First-principles data

Within HSE06 on r2SCAN+rVV10 geometries, AlN in the flat-layer P6_3/mmc-type hexagonal structure (planarity imposed), 41.7% of cation sites occupied by Sc (epitaxial constraint: wurtzite-phase (0001), biaxial strain +1%, single quasirandom configuration, Al28Sc20N48) (remark: not checked against measurements) is found to have an energy relative to the wurtzite film of 113.4 meV per formula unit.